Simulation summary

r²SCAN+rVV10 run on hexagonal molybdenum(IV) telluride, P_i finished: distance from the P atom to its nearest neighbour, Te (charge -1) = 2.33 Å
HSE06 hybrid DFT run on α-TeO2 [P41212], P on O's site (remark: this charge state isn't settled) finished: distance from the P atom to its nearest neighbour, Te (charge -1) = 2.40 Å, displacement of the P atom from the lattice site (charge -1) = 0.59 Å